Computed values

[DFT (LDA)] BiPdCa, (110) thin film, ~7 Å thick, outermost Ca replaced by Sr (remark: doubtful): electronic density of states near the Fermi level (within about 0.2 eV) = 0.705 states/eV per atom
[DFT-PBEsol] CoAg4Cu3 (P3m1): unit-cell parameter a = 2.721 Å, c lattice constant = 17.56 Å
[HSEsol+SOC] BiLaO2Se(010) surface (P21/m), slab thickness = 4.1 Å: ionization potential = 5.21 eV
[r2SCAN+D3(BJ)] Ti3Se2 (I4/mmm), freestanding sheet, 2-layer slab: WF = 4.28 eV
[DFT-r2SCAN] Al3Ir (P63/mmc), Hg on the Al site (Hg_Al) (3-fold site), with 4.17% mercury: unit-cell parameter a = 4.306 Å, c lattice constant = 7.738 Å, mean dopant-site bond length (CN = 3) = 2.648 Å, ΔV_atom/V_atom = 1.605 %
[DFT (LDA)] BaMnPF (P4/nmm), (100) surface, 3.9 Å film (remark: doubtful: it includes the strain energy of another functional's geometry): E_surf = 0.77 J/m^2
[DFT-HSE06] NiPt2Fe6Mn (P4mm): electronic density of states near the Fermi level (within about 0.4 eV) = 0.424 states/eV per atom, near-E_F spin polarization = -46.67 %, largest local spin magnetic moment μ_spin = 3.966 μB
[DFT-PBEsol] Ni3Pt3Fe4Mn2 (P4mm), Cu on the Ni site (Cu_Ni) (site 3 of 3), with 16.7% copper: electronic density of states near the Fermi level (within about 0.4 eV) = 0.937 states/eV per atom, near-E_F spin polarization = -30.25 %
[N12] Zn11Sr (I41/amd) (remark: doubtful: it includes the strain energy of another functional's geometry): E_form = -0.14 eV per atom
[vdW-DF] Ge7S2Te5 (Cm), Se on the Te site (Se_Te) (site 3 of 5), on 1 of 15 sublattice sites (remark: doubtful: it includes the strain energy of another functional's geometry): substitution energy = -0.31 eV
[GAM] V2Pb2SrO8 (R-3m): E_form = -1.95 eV per atom
[MACE-MPA-0 (machine-learned potential)] Sc3NiZn2 (P2/m): Hill-averaged shear modulus G_H = 43.56 GPa, Hill-averaged Young's modulus = 109.8 GPa, Voigt-Reuss-Hill Poisson ratio ν_VRH = 0.260, v_L (polycrystal) = 5.146 km/s, S-wave velocity of the polycrystalline material = 2.929 km/s, elastic Debye temperature θ_D = 372.1 K
[rev-vdW-DF2] PdFe2Nb8Sb4 (C2): electronic density of states near the Fermi level (within about 0.4 eV) = 0.801 states/eV per atom
[DFT-PBEsol] CuYBC(100) surface (P4/nmm), slab thickness = 3.5 Å: WF = 3.56 eV
[DFT-PBEsol] Zn2SrRb2S4 (C2/m): E_form = -1.26 eV per atom
[vdW-DF3-opt2] W2Ca2N5(001) surface (C2/m), slab thickness = 22.8 Å: electronic density of states near the Fermi level (within about 0.2 eV) = 0.269 states/eV per atom
[DFT-r2SCAN] Zr4ScN5(110) surface (I4/m), slab thickness = 20.3 Å: electronic density of states near the Fermi level (within about 0.2 eV) = 0.279 states/eV per atom
[DFT-PBEsol] Rh3Ga, (111) film, about 13 Å thick: electronic density of states near the Fermi level (within about 0.2 eV) = 1.297 states/eV per atom
[HSE12s] AlNb2C MAX phase (P63/mmc): electronic density of states near the Fermi level (within about 0.4 eV) = 0.294 states/eV per atom
[DFT (LDA)] PdNi4Cu4 (I4/mmm): calculated bandgap energy = 0.00 eV
[mBEEF] GaLa4Sb (C2/c), neutral La antisite on the Sb site (La_Sb), supercell size: 24 atoms: electronic density of states near the Fermi level (within about 0.4 eV) = 1.097 states/eV per atom
[DFT-r2SCAN] Ag6GaSn (P4/mmm), Pb substituting for Ag (next to 8 Ag and 4 Ga), 1 in 24 (remark: doubtful): substitution energy = 0.75 eV
[DFT-HSE06] AgC2N2H4S (P-1), Zn substituting for Ag, 1 in 6: calculated largest energy gap near the Fermi level = 2.542 eV, calculated ε(lowest unoccupied) − ε(highest occupied) = 1.184 eV, net spin magnetic moment per cell = 1 μB, largest local spin magnetic moment μ_spin = 0.155 μB
[optB88-vdW] CuAu2Pd2(110) surface (C2/m), slab thickness = 3.5 Å (remark: doubtful: it includes the strain energy of another functional's geometry): E_surf = 1.58 J/m^2
[r2SCAN-L] Mo2MgSi2 (P4/mbm), neutral Mg antisite on the Mo site (Mg_Mo), supercell size: 30 atoms: electronic density of states near the Fermi level (within about 0.4 eV) = 0.272 states/eV per atom
[HSE06+D3(BJ)] HfZrS2Se2 (Pm), sheet, 1 layer: calculated bandgap energy = 1.49 eV
[HSE06+D3(BJ)] WNbS3Te (Pm), neutral Te antisite on the W site (Te_W), pure-element reservoirs, 36-atom supercell (remark: doubtful: it includes the strain energy of another functional's geometry): formation energy E_f = 3.49 eV
[DFT-HSE06] NbTi2Sb (P4/mmm): electronic density of states near the Fermi level (within about 0.2 eV) = 0.590 states/eV per atom, average v_F = 4.085 10⁵ m/s
[DFT-PBEsol] Mn3Si2 (R-3m): electronic density of states near the Fermi level (within about 0.4 eV) = 0.965 states/eV per atom, near-E_F spin polarization = 36.11 %, largest local spin magnetic moment μ_spin = 0.967 μB
[optPBE-vdW] ScCu5 (F-43m), Ta substituting for Sc, 1 in 4: substitution energy = 1.75 eV
[DFT-HSE06] BiAgF4(101) surface (P4/mmm), slab thickness = 13.0 Å: CBM depth below vacuum = 3.60 eV
[DFT-PBEsol] Sn2TlAgCl6 (P1): unit-cell parameter a = 6.708 Å, b = 7.368 Å, c lattice constant = 7.504 Å